[r²SCAN] rock salt AgF, (001) face, 7.3 Å thick: electron affinity (EA) = 5.15 eV
[r²SCAN] orthorhombic Rh3Ni (Pmmm, No. 47), (110) face, 6.5 Å thick: D(E) averaged from about 0.2 eV below to about 0.2 eV above EF = 1.329 states/eV per atom, spin polarisation in the vicinity of the Fermi level = -0.57 %, maximum atom-resolved spin moment = 1.084 μ_B
[vdW-DF2] tetragonal Ag3Cu3Sn2 (P4mm, No. 99), aluminum incorporated on the tin sublattice (Al_Sn) (next to 4 Ag and 8 Cu), on 1 of 8 sublattice sites (remark: doubtful: it includes the strain energy of another functional's geometry): substitution energy = -0.90 eV
[r²SCAN] monoclinic K2CrOF5 (C2/c, No. 15), neutral oxygen vacancy (V_O), 36-atom simulation cell: net spin magnetic moment per cell = 6 μ_B, maximum atom-resolved spin moment = 2.446 μ_B
[r²SCAN] rhombohedral Hf3Ti4TaN8 (R-3m, No. 166), neutral titanium antisite on the hafnium site (Ti_Hf), 32-atom simulation cell: average nearest-neighbor outward relaxation at the defect site = -0.029 angstrom, maximum change in position of a host atom = 0.092 angstrom
[r²SCAN] orthorhombic Fr3MnO4 (Imm2, No. 44): lattice parameter a = 6.441 angstrom, unit-cell edge length b = 8.995 angstrom, unit-cell edge length c = 6.876 angstrom
[r2SCAN+D3(BJ)+SOC] hexagonal BaPd5 (P6/mmm, No. 191), lanthanum incorporated on the barium sublattice (La_Ba), on 1 of 6 sublattice sites: D(E) averaged from about 0.4 eV below to about 0.4 eV above EF = 0.822 states/eV per atom
[GGA-PBEsol] cubic Zr2Ir6B (Fm-3m, No. 225), (111) face, 18.6 Å thick: surface energy per unit area = 2.67 J m⁻²
[M05-2X] ilmenite LiNbO3, tantalum incorporated on the lithium sublattice (Ta_Li), on 1 of 8 sublattice sites (remark: doubtful): computed max. energy gap near EF = 4.014 eV; vs experimental value: undoped LiNbO3 (R3c): optical gap 3.8 eV (single crystal, onset of fundamental absorption, approximate)
[rVV10] monoclinic ZrPt2S2Se4 (Cm, No. 8), two-dimensional crystal, 4-layer-thick film: cleavage energy = 0.47 J m⁻²
[GGA-PBEsol] triclinic Pb4Sn3Te7 (P-1, No. 2), neutral tellurium vacancy (V_Te) (next to 2 Pb and 4 Sn), 28-atom simulation cell: average nearest-neighbor outward relaxation at the defect site = -0.130 angstrom, maximum change in position of a host atom = 0.349 angstrom
[HSE] Sr2Pt4GaAl3 (C222), Ba substituting for Sr, 1 in 6 (remark: doubtful: it includes the strain energy of another functional's geometry): substitution energy = 0.49 eV
[OFR2] trigonal SnSi5 (P3m1, No. 156), neutral silicon antisite on the tin site (Si_Sn) (site 2 of 2), in the tin-rich limit, using a cell of 36 atoms (remark: doubtful: it includes the strain energy of another functional's geometry): formation energy = -0.70 eV
[HISS] FeCoNi, film, in (001) orientation,, ~11 Å thick, indexed on the ordered crystal's axes, outermost Fe replaced by Cu (remark: doubtful: the cells may be in different spin or electronic states, so their differences needn't come from the stated change): electron work function = 4.10 eV
[vdW-DF3-opt2] L10 VRh, zirconium incorporated on the vanadium sublattice (Zr_V), on 1 of 16 sublattice sites: substitution energy = -0.47 eV
[r²SCAN] trigonal Ir2Rh3Co5 (P3m1, No. 156): D(E) averaged from about 0.4 eV below to about 0.4 eV above EF = 1.004 states/eV per atom, spin polarisation in the vicinity of the Fermi level = -16.98 %, maximum atom-resolved spin moment = 2.215 μ_B
[PET-OMat-S (machine-learned potential)] tetragonal Ir3Co4Pt (P4mm, No. 99), (110) face, 5.6 Å thick: surface energy per unit area = 2.48 J m⁻²
[mTASK] tetragonal YScAgCu (P4mm, No. 99), (110) face, 11.9 Å thick: computed band gap Eg = 0.00 eV
[SCAN0] rhombohedral Cd2HgSe3 (R3, No. 146): computed max. energy gap near EF = 1.645 eV, computed occupied-unoccupied gap = 1.645 eV
[r²SCAN] rhombohedral CoCuO3 (R-3, No. 148): softest optical mode frequency at q = 0 (negative if unstable) = 171.2 cm⁻¹
[r²SCAN] tetragonal CeIr2Sn2 (P4/nmm, No. 129), (100) face, 8.8 Å thick: electron work function = 4.22 eV
[PET-MAD-S 1.6 (machine-learned potential)] rhombohedral FrNa2Li3P2 (R-3m, No. 166): atomic volume = 25.6 Å³ per atom
[GGA-PBEsol] triclinic In7P5As2 (P1, No. 1), neutral indium vacancy (V_In) (site 5 of 7), supercell size: 28 atoms, reference: pure elements: formation energy = 3.72 eV
[PBEsol+DMFT] cubic Ca6RuO8 (Fm-3m, No. 225), iridium incorporated on the ruthenium sublattice (Ir_Ru), on 1 of 4 sublattice sites: highest long-lived on-site d-electron moment in the paramagnetic (PM) phase = 1.961 μ_B, largest instantaneous d-shell magnetic moment = 2.275 μ_B
[HSE] monoclinic Cu2HgSnS3Te (Cm, No. 8), phosphorus incorporated on the sulfur sublattice (P_S) (site 2 of 2), on 1 of 12 sublattice sites: substitution energy = 1.43 eV
[PET-OMAD-S (machine-learned potential)] tetragonal Sc4ZrRu5 (P4/mmm, No. 123): stiffness matrix element C44 = 42.47 GPa, Poisson's ratio (Voigt–Reuss–Hill average) = 0.332, polycrystalline longitudinal sound velocity = 5.256 km/s, transverse sound velocity vt of the polycrystalline aggregate = 2.638 km/s, Debye temperature from elastic wave velocities = 349.3 K
[r²SCAN] monoclinic Ca2Sc3Se6 (C2/m, No. 12): lattice parameter a = 6.786 angstrom, unit-cell edge length b = 11.75 angstrom, unit-cell edge length c = 7.101 angstrom, density = 4.262 g/cc, average distance from each atom to its closest neighbor = 2.766 angstrom, β (conventional cell) = 108.6 deg
[GGA-PBEsol] monoclinic Ba2LaYSe4 (P2/m, No. 10), neutral barium vacancy (V_Ba) (site 2 of 2), 32-atom simulation cell: D(E) averaged from about 0.4 eV below to about 0.4 eV above EF = 0.360 states/eV per atom
[MACE-MPA-0 (machine-learned potential)] Ca12SnSi3O4 (Im-3m) (remark: doubtful: the cell and its end members may not have kept one structure): alloy formation enthalpy from the Pm-3m parent compounds Ca3SnO and Ca3SiO = 0.914 meV atom⁻¹
[r²SCAN] orthorhombic Pb2SnS3 (Pmmn, No. 59), (010) face, 12.4 Å thick: electron affinity (EA) = 2.90 eV
[r²SCAN] VPdNi6 (P4/mmm), neutral Pd vacancy, 32-atom cell, from the pure elements (remark: doubtful): formation energy = 1.21 eV
[EAM (force field)] tetragonal Ti4TaAl5 (P4/mmm, No. 123), (110) face, 4.0 Å thick: surface energy per unit area = 1.24 J m⁻²